Calculated properties

formula & symmetry & case & functional & calculated widest gap near the Fermi level [eV] & calculated gap between filled and empty levels [eV] \\
\hline
orthorhombic ordered Ga$_{0.25}$Al$_{0.75}$P$_{0.5}$As$_{0.5}$ & Amm2 & neutral P-on-Ga antisite defect, 32-atom cell & B1WC & 0.489 & 0.000 \\